Relaxed structures from a DFT study of interstitial Be at the threading mixed (a+c) dislocation in AlN (P63mc)

They can include metastable forms and reference structures, such as a clean host or a free molecule. Learned potentials proposed many of the starting structures, and made any amorphous part.

The defect in the dipole's cell (Al336BeN336, charge -2), relaxed in r2SCAN:
673
Lattice="18.421 -18.8895 1.8583 18.7425 18.8895 -2.6399 0 0 9.9566" pbc="T T T"
N 21.328 8.979 -1.514
N 22.919 11.649 -1.521
Al 27.484 7.235 -1.405
N 16.76 11.727 -1.407
N 19.868 11.69 -1.384
Al 25.945 9.848 -1.259
Al 13.529 9.924 -1.155
N 18.607 14.414 -1.159
N 21.627 14.371 -1.234
N 15.622 14.477 -1.162
Al 26.073 4.559 -1.069
Al 24.442 7.197 -1.084
Al 15.118 7.204 -0.999
Al 22.889 9.865 -0.984
Al 24.48 12.517 -0.996
Al 23.031 4.52 -0.869
Al 18.265 7.215 -0.88
Al 21.373 7.2 -0.911
Al 16.676 9.917 -0.907
Al 19.803 9.892 -0.866
N 20.444 17.103 -0.914
N 17.38 17.162 -0.854
Al 16.827 4.521 -0.809
Al 19.951 4.522 -0.787
Al 21.435 12.568 -0.784
Al 15.211 12.677 -0.833
Al 31.373 1.137 -0.679
Al 24.814 1.86 -0.739
Al 18.342 12.604 -0.731
Al 34.498 1.008 -0.599
Al 18.657 1.828 -0.606
Al 21.739 1.826 -0.649
Al 20.155 15.289 -0.506
Al 17.129 15.336 -0.449
N 31.925 4.717 -0.259
Al 18.951 18.018 -0.201
Al 9.44 0.461 -0.07
Al 33.406 3.683 -0.081
N 7.091 4.413 -0.018
Al 6.56 0.783 0.07
Al 3.506 0.871 0.092
Al 13.17 -3.68 0.234
N 28.967 4.658 0.329
N 8.823 7.086 0.277
Al 5.428 3.539 0.395
N 10.387 9.87 0.398
N 10.371 4.271 0.472
N 27.441 7.248 0.477
N 8.734 -4.673 0.65
Al 8.617 3.438 0.6
N 11.962 7.11 0.642
N 25.905 9.878 0.626
Al 11.767 -6.38 0.715
Al 30.519 -6.197 0.715
Al 30.557 3.9 0.689
Al 7.185 6.206 0.686
N 7.185 -7.282 0.807
N 26.058 4.546 0.814
N 24.42 7.204 0.803
N 13.555 9.885 0.764
N 31.118 -4.402 0.882
Al 29.021 6.395 0.906
N 15.136 7.178 0.915
N 22.864 9.884 0.908
N 24.429 12.559 0.892
Al 10.256 -9.029 0.983
Al 10.284 -3.879 1.017
N 27.931 1.931 1.03
N 13.668 4.414 0.955
N 23.035 4.51 1.024
Al 10.357 6.129 1.029
N 18.273 7.209 1.025
N 21.369 7.2 0.985
N 16.681 9.921 1.003
N 19.795 9.904 1.034
N 32.755 -1.578 1.072
N 16.846 4.496 1.099
N 19.963 4.51 1.113
Al 27.477 8.997 1.052
N 21.399 12.597 1.114
N 15.189 12.669 1.078
Al 8.753 -6.422 1.218
N 5.857 -4.582 1.193
N 31.423 1.292 1.224
N 24.832 1.832 1.159
Al 11.935 8.972 1.178
N 18.319 12.624 1.175
N 29.557 -0.622 1.273
N 34.522 1.038 1.307
N 12.489 1.621 1.322
N 15.585 1.771 1.298
N 18.673 1.808 1.295
N 21.754 1.81 1.25
Al 25.991 6.328 1.301
Al 32.601 -3.425 1.4
N 23.531 -0.89 1.424
N 26.58 -0.813 1.368
Al 27.644 3.721 1.363
Al 13.554 6.264 1.411
Al 24.42 8.973 1.38
Al 13.59 11.7 1.401
N 20.081 15.328 1.391
N 7.81 -1.971 1.513
N 17.402 -0.909 1.541
N 20.47 -0.898 1.479
Al 12.147 3.451 1.532
Al 22.933 6.303 1.536
Al 15.096 9.005 1.479
N 17.009 15.368 1.452
N 25.322 -3.593 1.634
N 28.37 -3.459 1.617
N 4.76 -1.836 1.637
N 11.31 -1.328 1.631
N 14.329 -0.987 1.625
Al 24.613 3.633 1.604
Al 16.718 6.315 1.598
Al 19.842 6.314 1.631
Al 18.234 9.015 1.606
Al 21.344 8.987 1.57
Al 22.929 11.646 1.569
N 22.321 -14.391 1.717
N 19.208 -14.34 1.741
N 19.193 -3.606 1.712
N 22.256 -3.613 1.653
Al 34.328 -0.783 1.744
Al 15.309 3.591 1.706
Al 21.541 3.615 1.722
Al 16.717 11.733 1.666
Al 19.851 11.686 1.696
N 18.898 18.059 1.695
N 20.904 -6.32 1.829
N 24.017 -6.333 1.83
Al 7.409 -3.753 1.751
N 16.146 -3.627 1.845
Al 31.324 -0.6 1.8
N 9.412 0.492 1.793
Al 26.445 1.002 1.787
Al 29.55 1.275 1.82
Al 18.44 3.619 1.757
N 33.396 3.752 1.789
N 16.153 -14.279 1.901
N 20.922 -11.692 1.864
N 24.066 -11.744 1.912
N 19.414 -8.996 1.94
N 22.525 -9.03 1.897
N 17.822 -6.305 1.939
Al 20.253 0.914 1.932
Al 23.341 0.923 1.869
Al 18.517 14.396 1.927
Al 21.588 14.355 1.854
Al 18.847 -17.968 1.992
N 17.829 -11.65 1.974
N 25.668 -9.048 2.004
N 27.174 -6.31 1.959
Al 4.439 -3.645 2.019
Al 28.201 -1.672 2
N 6.569 0.822 1.96
Al 14.111 0.843 1.999
N 3.527 0.9 1.992
Al 17.173 0.906 1.968
Al 33.021 1.969 2.041
Al 15.36 14.484 1.951
N 16.339 -8.975 2.125
N 13.142 -3.754 2.099
Al 22.045 -1.797 2.109
Al 25.124 -1.765 2.059
Al 20.729 -15.298 2.232
N 14.768 -6.339 2.178
Al 18.977 -1.797 2.169
Al 11.169 0.53 2.176
Al 17.321 17.138 2.229
Al 20.397 17.081 2.163
Al 17.661 -15.258 2.319
N 14.779 -11.594 2.252
Al 20.756 -4.509 2.323
Al 23.836 -4.505 2.295
Al 26.962 -4.435 2.295
Al 15.92 -1.819 2.265
Al 9.486 -1.477 2.34
Al 6.362 -1.014 2.3
N 5.452 3.572 2.303
Al 22.463 -12.621 2.418
Al 22.472 -7.22 2.44
Al 17.708 -4.505 2.427
Al 12.885 -1.967 2.394
Al 3.276 -0.921 2.377
Al 19.364 -12.587 2.455
Al 20.965 -9.909 2.491
Al 24.084 -9.936 2.52
N 13.266 -8.974 2.453
Al 19.381 -7.205 2.496
Al 25.608 -7.206 2.51
N 8.636 3.444 2.493
N 30.436 3.689 2.457
Al 16.309 -12.548 2.65
Al 17.888 -9.887 2.612
N 30.425 -6.374 2.578
N 11.716 -6.345 2.593
Al 14.704 -4.553 2.645
N 7.209 6.218 2.596
N 11.728 -11.599 2.675
Al 27.228 -9.961 2.705
Al 16.333 -7.204 2.683
Al 8.194 1.603 2.657
Al 5.116 1.745 2.675
Al 2.034 1.802 2.693
Al 28.747 -7.186 2.808
N 10.153 -3.66 2.786
Al 31.963 4.585 2.82
N 28.97 6.331 2.785
Al 14.84 -9.855 2.884
N 10.207 -9 2.865
Al 30.636 -4.442 2.878
N 27.432 8.964 2.933
Al 13.293 -7.216 3.013
Al 7.092 4.377 3.047
N 10.41 6.126 2.953
Al 13.309 -12.468 3.06
N 8.697 -6.364 3.097
Al 11.706 -4.562 3.112
N 11.961 8.961 3.1
N 32.325 -3.432 3.244
N 27.545 3.647 3.231
N 25.937 6.297 3.186
Al 11.789 -9.864 3.273
N 13.581 6.249 3.322
Al 8.79 7.082 3.344
N 24.382 8.957 3.269
N 13.566 11.768 3.291
N 12.133 3.456 3.425
N 22.892 6.282 3.429
N 15.104 9.019 3.39
Al 10.268 -7.259 3.461
N 24.548 3.597 3.494
Al 29.14 4.559 3.469
N 16.712 6.305 3.503
N 19.817 6.3 3.531
N 18.23 9.019 3.509
N 21.324 8.983 3.465
Al 10.334 9.876 3.495
N 22.913 11.651 3.458
N 7.304 -3.664 3.616
N 34.254 -0.776 3.625
N 15.289 3.57 3.613
N 21.492 3.588 3.621
Al 10.409 4.304 3.558
Al 27.503 7.206 3.572
N 19.853 11.7 3.597
N 16.722 11.765 3.577
N 31.327 -0.601 3.678
N 26.379 0.958 3.687
N 29.475 1.204 3.687
N 18.406 3.596 3.661
Al 11.943 7.137 3.702
Al 25.95 9.839 3.719
N 21.604 14.375 3.745
Al 8.851 -4.631 3.77
N 20.205 0.882 3.832
N 23.284 0.888 3.769
Al 13.502 9.95 3.84
N 18.543 14.427 3.822
N 18.872 -17.941 3.894
Al 7.232 -7.268 3.907
N 4.363 -3.596 3.909
N 28.165 -1.693 3.898
N 14.084 0.807 3.894
N 17.136 0.873 3.866
N 33.014 2.018 3.908
Al 26.089 4.554 3.91
Al 24.449 7.193 3.895
N 15.384 14.566 3.867
N 21.996 -1.829 4.009
N 25.075 -1.801 3.961
N 11.15 0.558 4.05
Al 13.645 4.465 4.017
Al 15.112 7.212 3.983
Al 22.889 9.865 3.994
Al 24.479 12.514 3.983
N 20.749 -15.271 4.134
N 18.929 -1.831 4.067
Al 27.888 1.975 4.149
Al 23.036 4.518 4.109
Al 18.261 7.222 4.098
Al 21.374 7.201 4.067
Al 16.661 9.939 4.067
Al 19.798 9.898 4.113
N 20.427 17.109 4.063
N 17.353 17.192 4.125
N 17.673 -15.228 4.214
N 20.709 -4.537 4.22
N 23.784 -4.538 4.197
N 26.85 -4.509 4.193
N 15.876 -1.86 4.16
Al 32.651 -1.735 4.191
N 9.428 -1.37 4.239
N 6.305 -0.958 4.202
Al 24.816 1.851 4.238
Al 16.826 4.524 4.17
Al 19.951 4.524 4.191
Al 21.428 12.57 4.196
Al 15.159 12.725 4.165
N 22.473 -12.601 4.321
N 22.445 -7.236 4.342
Al 5.861 -4.603 4.294
N 17.656 -4.537 4.319
N 12.865 -2.023 4.271
N 3.22 -0.873 4.276
Al 31.344 1.236 4.265
Al 21.74 1.825 4.329
Al 18.323 12.614 4.255
N 19.363 -12.567 4.35
N 20.953 -9.905 4.39
N 24.085 -9.94 4.427
N 19.345 -7.218 4.392
N 25.581 -7.238 4.422
Al 26.582 -0.798 4.435
Al 29.573 -0.589 4.356
Al 34.463 0.973 4.384
Al 12.491 1.69 4.392
Al 15.572 1.804 4.374
Al 18.656 1.828 4.372
N 16.294 -12.525 4.535
N 17.863 -9.881 4.504
N 14.636 -4.591 4.528
Al 23.525 -0.873 4.503
N 8.144 1.669 4.548
Al 20.124 15.294 4.468
Al 17.036 15.364 4.499
Al 17.371 -17.037 4.618
N 27.24 -9.987 4.625
N 16.283 -7.221 4.571
Al 28.327 -3.475 4.646
Al 7.752 -2.044 4.613
Al 17.39 -0.886 4.62
Al 20.457 -0.881 4.558
N 1.992 1.844 4.593
N 5.077 1.793 4.574
N 28.701 -7.247 4.7
N 29.926 -4.486 4.662
Al 22.24 -3.597 4.732
Al 25.307 -3.571 4.714
Al 4.719 -1.865 4.717
Al 11.281 -1.208 4.728
Al 14.318 -0.945 4.702
N 31.856 4.664 4.683
Al 19.239 -14.377 4.826
Al 22.338 -14.419 4.793
N 14.796 -9.868 4.769
Al 19.182 -3.592 4.794
Al 18.934 18.022 4.779
N 13.257 -12.505 4.931
Al 20.933 -11.706 4.944
N 13.232 -7.246 4.896
Al 20.895 -6.308 4.907
Al 23.993 -6.313 4.903
Al 16.146 -3.605 4.933
Al 9.439 0.462 4.91
Al 33.383 3.686 4.896
Al 16.2 -14.328 4.993
Al 24.059 -11.753 4.982
Al 19.422 -8.997 5.022
Al 22.519 -9.025 4.972
Al 17.826 -6.297 5.024
Al 27.111 -6.26 5.026
N 11.618 -4.644 4.978
Al 6.558 0.784 5.049
N 7.093 4.419 4.963
Al 17.858 -11.67 5.06
Al 25.646 -9.037 5.068
Al 3.501 0.872 5.072
N 11.74 -9.893 5.154
Al 16.36 -8.984 5.217
Al 13.168 -3.682 5.213
N 10.208 -7.293 5.34
Al 14.787 -6.327 5.274
Al 30.266 -6.267 5.283
N 29.05 4.556 5.332
N 8.829 7.106 5.263
Al 14.822 -11.641 5.355
Al 5.428 3.541 5.375
N 27.459 7.218 5.447
N 10.394 9.938 5.413
Al 13.306 -9 5.548
N 10.373 4.279 5.453
N 8.73 -4.677 5.629
Al 8.618 3.444 5.581
N 11.962 7.131 5.62
N 25.913 9.866 5.603
Al 11.767 -6.385 5.694
Al 7.189 6.216 5.667
Al 11.792 -11.649 5.782
N 7.185 -7.289 5.787
Al 30.62 3.669 5.818
N 26.077 4.533 5.791
N 24.429 7.197 5.782
N 13.521 9.977 5.751
N 13.668 4.423 5.933
Al 29.041 6.328 5.864
N 15.124 7.204 5.893
N 22.868 9.88 5.886
N 24.434 12.553 5.869
Al 10.261 -9.04 5.965
Al 10.281 -3.886 5.995
N 31.224 1.822 6.025
N 27.938 1.889 6.043
N 23.039 4.509 6.001
Al 10.361 6.141 6.008
N 18.271 7.212 6.001
N 21.371 7.199 5.962
Al 27.485 8.973 6.023
N 16.679 9.929 5.972
N 19.795 9.902 6.012
N 32.755 -1.652 6.073
N 24.824 1.834 6.134
N 16.843 4.504 6.077
N 19.963 4.511 6.09
N 21.403 12.594 6.092
N 15.197 12.702 6.07
Al 8.754 -6.428 6.197
N 5.849 -4.583 6.173
N 29.587 -0.633 6.241
N 21.751 1.811 6.228
Al 11.935 9.003 6.158
N 18.322 12.624 6.158
N 26.549 -0.8 6.321
N 34.444 1.074 6.287
N 12.488 1.624 6.3
N 15.585 1.774 6.276
N 18.671 1.81 6.273
Al 27.666 3.689 6.338
Al 26.004 6.317 6.278
Al 13.504 11.859 6.329
N 23.523 -0.887 6.4
Al 13.551 6.276 6.39
Al 15.079 9.044 6.448
Al 24.425 8.968 6.357
N 20.111 15.331 6.363
N 17.093 15.393 6.393
N 17.327 -17.001 6.516
N 28.244 -3.395 6.521
N 7.807 -1.972 6.491
N 17.4 -0.908 6.519
N 20.466 -0.897 6.457
Al 12.147 3.455 6.509
Al 22.936 6.302 6.512
Al 21.345 8.985 6.547
Al 22.934 11.641 6.546
Al 30.028 -4.013 6.582
N 22.249 -3.611 6.632
N 25.306 -3.583 6.617
Be 32.703 -3.248 6.641
N 4.753 -1.835 6.615
N 11.31 -1.325 6.61
N 14.329 -0.986 6.603
Al 24.618 3.634 6.579
Al 16.711 6.325 6.574
Al 19.841 6.315 6.608
Al 18.231 9.016 6.582
Al 16.716 11.726 6.642
N 22.319 -14.39 6.697
N 19.201 -14.344 6.721
Al 7.405 -3.754 6.729
N 19.19 -3.607 6.691
Al 34.268 -0.759 6.691
Al 15.308 3.595 6.684
Al 18.439 3.623 6.735
Al 21.541 3.616 6.7
Al 19.855 11.682 6.675
N 18.925 18.067 6.676
N 20.92 -11.693 6.843
N 20.902 -6.32 6.809
N 24.014 -6.33 6.811
N 16.145 -3.628 6.824
N 9.41 0.493 6.772
Al 23.336 0.926 6.847
Al 26.429 1.005 6.764
Al 29.606 1.187 6.792
N 33.371 3.806 6.784
Al 21.605 14.353 6.829
N 16.142 -14.282 6.879
N 24.068 -11.741 6.891
N 19.412 -8.998 6.918
N 22.525 -9.03 6.876
N 17.82 -6.307 6.918
N 27.154 -6.261 6.937
Al 31.1 -1.473 6.921
N 6.566 0.822 6.938
Al 17.172 0.908 6.946
Al 20.251 0.915 6.91
Al 18.561 14.4 6.895
Al 15.524 14.48 6.903
Al 18.837 -17.976 6.975
N 17.825 -11.652 6.952
N 25.672 -9.036 6.98
Al 4.428 -3.645 6.996
Al 25.107 -1.756 7.038
Al 28.135 -1.607 6.957
Al 14.111 0.844 6.977
N 3.519 0.901 6.97
Al 32.917 2.026 6.997
N 16.333 -8.981 7.104
N 13.142 -3.754 7.077
Al 18.975 -1.796 7.148
Al 22.04 -1.795 7.088
Al 20.416 17.08 7.141
Al 20.724 -15.299 7.211
N 14.765 -11.612 7.236
N 14.766 -6.342 7.157
N 30.357 -6.05 7.231
Al 15.919 -1.819 7.243
Al 11.168 0.531 7.154
Al 17.363 17.142 7.192
Al 17.648 -15.266 7.295
Al 20.753 -4.509 7.303
Al 23.827 -4.502 7.275
Al 26.92 -4.414 7.303
Al 9.486 -1.478 7.317
Al 6.359 -1.014 7.278
N 5.452 3.575 7.282
Al 19.361 -12.589 7.432
Al 22.463 -12.619 7.397
N 13.261 -8.98 7.43
Al 22.473 -7.219 7.419
Al 17.706 -4.506 7.406
Al 12.885 -1.967 7.371
Al 3.268 -0.92 7.355
Al 20.965 -9.91 7.47
Al 24.089 -9.93 7.498
Al 19.38 -7.206 7.475
Al 25.616 -7.195 7.492
N 8.636 3.447 7.472
Al 16.305 -12.552 7.629
Al 17.886 -9.889 7.59
N 11.715 -6.347 7.571
Al 14.703 -4.554 7.624
Al 8.192 1.604 7.635
N 30.425 3.839 7.606
N 7.217 6.23 7.576
N 11.725 -11.612 7.656
Al 27.237 -9.926 7.697
Al 16.33 -7.208 7.661
Al 28.812 -7.033 7.746
Al 5.112 1.746 7.652
Al 2.023 1.804 7.67
N 28.939 6.392 7.744
N 10.209 -9.007 7.843
N 10.155 -3.661 7.762
Al 31.966 4.676 7.832
Al 14.833 -9.867 7.861
N 10.415 6.133 7.929
N 27.423 8.981 7.908
Al 13.287 -12.522 8.023
Al 13.292 -7.221 7.991
Al 7.093 4.383 8.024
N 8.699 -6.368 8.074
Al 11.707 -4.563 8.09
N 11.981 8.965 8.072
N 27.526 3.657 8.204
N 25.933 6.302 8.167
N 24.382 8.959 8.247
Al 11.788 -9.878 8.254
N 13.583 6.25 8.301
Al 8.802 7.101 8.319
N 13.618 11.743 8.265
Al 10.268 -7.265 8.44
N 32.574 -3.288 8.412
N 12.132 3.458 8.402
Al 29.061 4.654 8.431
N 22.89 6.282 8.407
N 15.124 9.005 8.356
Al 10.388 9.942 8.445
N 24.539 3.601 8.471
Al 10.407 4.307 8.533
N 16.716 6.3 8.479
N 19.819 6.296 8.508
N 18.24 9.007 8.486
N 7.309 -3.666 8.592
N 31.29 -0.701 8.649
N 34.335 -0.706 8.586
N 15.289 3.57 8.591
N 18.406 3.595 8.638
N 21.49 3.587 8.599
Al 8.855 -4.634 8.747
N 23.284 0.892 8.748
N 26.376 0.978 8.664
N 29.53 1.214 8.691
Al 11.944 7.14 8.68
N 28.093 -1.609 8.847
N 17.136 0.873 8.845
N 20.205 0.882 8.81
N 18.848 -17.935 8.877
Al 7.237 -7.276 8.883
N 4.375 -3.598 8.885
N 25.066 -1.789 8.942
N 14.084 0.807 8.872
N 32.983 2.008 8.894
N 18.93 -1.831 9.045
N 21.994 -1.829 8.988
N 11.15 0.559 9.028
Al 13.645 4.465 8.994
N 20.745 -15.269 9.112
Al 30.887 -3.754 9.097
N 15.876 -1.859 9.139
Al 27.905 1.992 9.093
N 17.661 -15.221 9.189
N 20.718 -4.536 9.199
N 23.807 -4.532 9.176
N 26.926 -4.459 9.203
N 12.866 -2.022 9.249
Al 32.803 -1.578 9.159
N 9.431 -1.371 9.216
N 6.31 -0.959 9.179
N 19.365 -12.565 9.328
N 22.477 -12.597 9.299
N 22.461 -7.231 9.322
Al 5.869 -4.607 9.27
N 17.66 -4.535 9.297
N 3.231 -0.872 9.253
N 20.959 -9.902 9.368
N 24.098 -9.929 9.406
N 19.352 -7.215 9.37
N 25.632 -7.215 9.404
Al 26.55 -0.764 9.435
Al 29.529 -0.595 9.363
Al 12.491 1.691 9.37
Al 15.571 1.804 9.352
N 16.299 -12.511 9.516
N 17.867 -9.876 9.482
N 16.288 -7.214 9.548
N 14.638 -4.588 9.506
Al 20.456 -0.881 9.537
Al 23.518 -0.869 9.485
N 8.145 1.668 9.525
Al 17.335 -17.028 9.587
N 27.269 -9.943 9.609
Al 7.755 -2.047 9.591
Al 17.39 -0.885 9.598
N 1.999 1.847 9.569
N 5.08 1.793 9.551
N 14.801 -9.848 9.744
N 28.896 -7.071 9.697
Al 22.252 -3.596 9.711
Al 25.332 -3.558 9.698
Al 28.397 -3.356 9.68
Al 4.728 -1.868 9.693
Al 11.282 -1.207 9.705
Al 14.319 -0.944 9.679
Al 19.233 -14.375 9.801
Al 22.337 -14.417 9.77
Al 19.188 -3.591 9.772
N 13.26 -12.454 9.902
Al 20.935 -11.704 9.921
N 13.234 -7.239 9.874
Al 20.904 -6.307 9.885
Al 24.018 -6.308 9.882
Al 16.149 -3.603 9.91
Al 16.197 -14.313 9.971
Al 17.863 -11.664 10.039
Al 24.064 -11.746 9.96
Al 19.427 -8.994 10
Al 22.526 -9.021 9.951
Al 17.831 -6.294 10.001
Al 27.186 -6.228 10.012
N 11.619 -4.639 9.956
N 11.739 -9.873 10.134
Al 25.661 -9.021 10.052
Al 16.366 -8.975 10.193
Al 14.829 -11.615 10.323
N 10.207 -7.284 10.318
Al 14.79 -6.323 10.251
Al 13.309 -8.99 10.525
Al 11.78 -11.628 10.748
N 17.341 -16.98 11.486
